1. Si(111) terminated with one H per outermost Si atom, etch step (*Si)2Si(OH)2 + H2O(g) + H2O(g) → (*Si)Si(OH)3 + *SiH + H2O(g) (H2O breaking the Si-Si back bond, with a second H2O as the proton's relay; once the site has reacted with 1 H2O), 1.15 nm² supercell: RPBE//r2SCAN+rVV10 (remark: not checked against measurements) total binding energy of the two co-adsorbed molecules before reaction (negative if bound) -0.45 eV
2. *RuCl2(CO)3 + *B → *RuCl(CO)3 + *BCl on Ru(0001): rev-vdW-DF2 (remark: this method puts whole depositions too far uphill) ΔE of reaction with adsorbates at infinite separation -0.54 eV
3. the reaction P2* → 2 P* on Si-terminated TaSi2(10-12): rev-vdW-DF2 breaking P–P bond length in the transition state 2.71 angstrom, imaginary frequency of the transition state (magnitude, rigid slab) 74 cm-1, net adsorbate charge at the transition state from Bader analysis -1.67 e, E_ZPE(TS) − E_ZPE(IS) -0.02 eV
4. structurally distorted (100)-oriented cubic TaN with a bare surface, surface Ta atom (bonded to 5 N, and to F of the adsorbate; 0.5 Å below the adsorbate-free surface's top heavy atom; one of 3 alike) beside reacted hexafluorobutadiene (split into C4F2 (on N and Ta) and 4 × F (on Ta)), adsorbed at an areal density of 0.65/nm²: r2SCAN+rVV10 (remark: the thin slab distorts; the surface is metastable, as it has a lower form; other products may be lower) minimum bond distance r_min(Ta–N) 2.14 angstrom, longest Ta–N bond length 2.34 angstrom, substrate–adsorbate bond distance d(Ta–F) 1.91 angstrom
5. polar orthorhombic (Pca21) ZrO2 with In on 12.5% of the cation sites and Nb on 12.5% of the cation sites, stress-free, one quasi-random Zr24In4Nb4O64 cell: DFT (PBEsol) (remark: not checked against measurements) calculated bandgap energy (counting any defect levels) 3.08 eV
6. the gas-phase reaction Hf(CH3)2Cp2 + Si(NH2)4 → Hf(NHSi(NH2)3)(CH3)2Cp + CpH, second reactant: a molecular model of an amino group; surface modeled: silicon nitride: PBE0-D3(BJ)//ωB97X-D3(BJ) (remark: not checked against measurements; the new group bends back onto the metal, which a surface may not allow) reaction enthalpy ΔHr (298 K) 41.0 kJ/mol
7. α-quartz SiO2 (P3221), P on Si's site, net spin 1 μB at charge 0 and 0 μB at charge -1, in a metastable form at charge -1: HISS (remark: one charge is never the lowest (negative U); such values missed their lab check) lattice relaxation energy in charge state 0, starting from the relaxed structure of charge state -1 2.11 eV, Huang–Rhys factor S for relaxation in charge state 0 from the geometry of charge state -1 40, effective mode energy in charge state 0, one-dimensional 0/-1 configuration coordinate 47 meV, lattice relaxation energy in charge state -1, starting from the relaxed structure of charge state 0 2.27 eV, Huang–Rhys factor S for relaxation in charge state -1 from the geometry of charge state 0 43, effective mode energy in charge state -1, one-dimensional 0/-1 configuration coordinate 48 meV
8. the gas-phase ion-pair formation e⁻ + RhCp(N2) → RhCp⁻ + N2⁺ + e⁻: PBE0-D3(BJ)//ωB97X-D3(BJ) (remark: not checked against measurements; a ground state's spin is unsure) thermochemical reaction threshold ΔE(0 K) 16.02 eV